First-principles data

zb-GaN:Si with Si on 12.5% of cation sites and compensating cation vacancies on 4.17%, no applied stress, one SQS realization with cell contents Ga₄₀Si₆N₄₈ / r2SCAN meta-GGA (remark: not checked against measurements) / energy relative to the wurtzite phase: 14.5 meV per formula unit
reaction MoH2Cp2* → MoHCp2* + H* on Si-terminated tetragonal MoSi2(112) / harmonic transition-state theory on r2SCAN+rVV10//rev-vdW-DF2 (remark: the same calculation in rev-vdW-DF2 missed its lab check on barriers) / log10 of the forward rate constant in s⁻¹ (200 °C): 9.2 / log10 of the forward rate constant in s⁻¹ (300 °C): 9.9 / log10 of the forward rate constant in s⁻¹ (400 °C): 10.3 / log10 of the backward rate constant in s⁻¹ (300 °C, per site at unit coverages): 0.5 / log10 of the reaction probability per collision from the gas (300 °C): 0.0
bare C54-phase TiSi₂(001), O atom (bonded to H and O) of intact adsorbed H2O2, surface coverage 0.64 nm⁻² / RPBE ΔSCF on r2SCAN+rVV10 geometries (remark: its lab check passed, but had no case like this; the thin slab distorts; the surface is metastable, as it has a lower form; at best metastable, as a reacted form is lower) / core-level O 1s binding energy (from the Fermi level, calibrated to one measured line): 531.32 eV
atomic H adsorbed on Ni/Si-terminated NiSi(111) precovered with 1.9 (Cp) per nm², A = 1.54 nm² / RPBE//rev-vdW-DF2 (remark: the same calculation in rev-vdW-DF2 missed its lab check on clean surfaces; the clean surface's cell may differ in width) / change in adsorption energy from the clean surface (positive if weaker): -0.06 eV
the gas-phase ligand exchange Si(CH3)3(N(CH3)2) + Zn(C2H5)2 → Si(CH2CH3)(CH3)3 + Zn(N(CH3)2)(C2H5) / ωB97M-V//ωB97X-D3(BJ) (remark: not checked against measurements) / reaction enthalpy at 298 K: 19.8 kJ/mol / Gibbs energy of reaction at 100 °C and 1 bar: 17.5 kJ/mol / Gibbs energy of reaction at 200 °C and 1 bar: 16.9 kJ/mol / Gibbs energy of reaction at 300 °C and 1 bar: 16.4 kJ/mol / Gibbs energy of reaction at 400 °C and 1 bar: 15.9 kJ/mol
dissociation of adsorbed CO into adsorbed C and O atoms on Rh(111) with 9.9 preadsorbed CO per nm², A = 1.01 nm² / RPBE//rev-vdW-DF2 (remark: not checked against measurements) / reaction energy (each species adsorbed separately): 1.87 eV
amorphous In-Ga-Zn oxide (In:Ga:Zn = 3:2:1), O atom (neighbours Ga at 1.81 Å (which has 4 O), Zn at 1.98 Å (5 O), In at 2.09 Å (5 O); 2.96 Å from the defect) at an O vacancy (charge +2; the missing O was bonded to 3 In and 1 Ga; nearest metals Ga at 2.1 Å, In at 2.3 Å, In at 2.4 Å, In at 2.8 Å and Zn at 2.9 Å) / r2SCAN ΔSCF (remark: not checked against measurements; a learned potential made the glass; includes a lasting rearrangement of the glass; without the cell's charged background, about 0.2 eV higher per unit of positive charge) / core-level O 1s binding-energy shift (relative to its element's mean in the defect-free film): -0.46 eV
the Ni adatom on Si-terminated fluorite NiSi2(311), ideal cut, lowest-energy termination / RPBE (remark: not checked against measurements; its lowest form is Ni on Si's site plus Si adatom; which defect holds an off-stoichiometry is unsure; a lower form of the defect may exist; this ideal face wouldn't be stable in equilibrium) / effective formation energy (against the bulk, stoichiometric crystal at 300 °C): 0.36 eV
elementary step MoOCl₄* + * → MoOCl₃* + Cl* on Mo(111) / optB88-vdW//rev-vdW-DF2 (remark: the same calculation in rev-vdW-DF2 missed its lab check; it probably has a faster way to split; no saddle, as the path falls straight to the products; a reactant or product has no intact minimum; further bonds break past the saddle) / energy of the proposed path's top relative to the gas-phase reactant: -6.57 eV
•Ga≡N3 defect near the interface of SiO₂ on polar-face Al₀.₂₅Ga₀.₇₅N, 0.6 Å into the Al0.25Ga0.75N from interface 1, the metal face, (0001), of Al0.25Ga0.75N against SiO2, total charge 0, reaction: Ga• + H2O → Ga-OH + H / RPBE (remark: one path at one site in one model; the released atom ends up bonded, not free; may include a change elsewhere in the stack; the products have a lower arrangement; not checked against measurements) / reverse barrier: 0.04 eV
ScCp2Cl dechlorination (ScCp2Cl* + AlCl₃* → ScCp2* + AlCl₄*) over Al/Sc-terminated Al₃Sc(111) / rev-vdW-DF2 (remark: this method puts whole depositions too far uphill) / reaction energy (each species adsorbed separately): 0.62 eV
otherwise H-covered 4H-SiC(0001), reaction H(g) + CH3* → CH4(g) (abstraction by a radical) at a surface Si atom, a neighbouring Si bears H, 0.98 nm² cell / rev-vdW-DF2//r2SCAN+rVV10 (remark: r2SCAN+rVV10 missed its lab check on barriers) / activation barrier (from the adsorbed state): 0.70 eV / transition-state energy (relative to the separated reactants): 0.67 eV / reverse barrier (from the adsorbed products): 1.81 eV
quartz (silica) (P3₂21, trigonal), vacancy–vacancy defect pair (V(O)–V(Si)), q = 0 / r2SCAN meta-GGA (remark: the pair came apart as it relaxed) / Bader charge of O (one atom 2.7 Å from the defect's centre, the higher in value of 2 sorts there): -0.83 e / Bader charge of O (one atom 2.8 Å from the defect's centre): -1.61 e / Bader charge of O (one atom 3.2 Å from the defect's centre): -1.61 e / Bader charge of O (one atom 3.6 Å from the defect's centre): -1.61 e / Bader charge of O (one atom 3.7 Å from the defect's centre): -1.61 e / Bader charge of Si (one atom 3.8 Å from the defect's centre): 3.21 e
TaC (tantalum carbide) (Fm-3m, cubic), vacancy-assisted germanium migration, C-site substitutional–vacancy pair, vacancy also on the C site / optB86b-vdW on r2SCAN geometries (remark: not checked against measurements) / solute-vacancy binding energy (positive if they attract): 0.04 eV
Rh₆Sn₅B₂ (P-62m, hexagonal), r2SCAN lattice parameters and atomic positions / r2SCAN + Boltzmann transport with a constant relaxation time (remark: this method missed its lab check on Hall coefficients for a constant mean free path) / ordinary weak-field Hall coefficient at 295 K (negative if electron-like) (field along a): 2.17 ×10⁻¹⁰ m³/C / ordinary weak-field Hall coefficient at 295 K (negative if electron-like) (field along c): -3.00 ×10⁻¹⁰ m³/C / ordinary weak-field Hall coefficient at 295 K (negative if electron-like) (averaged over directions): 0.443 ×10⁻¹⁰ m³/C
4H-SiC (P63mc) with P on 2.78% of the C sites (1.3×10²¹ cm⁻³), periodic array of neutral dopants, site beside 4 Si (hexagonal), at the undoped r2SCAN lattice, site symmetry 3m, no spin-orbit coupling / TASK on r2SCAN geometries (remark: not checked against measurements) / calculated band gap of the undoped host: 2.955 eV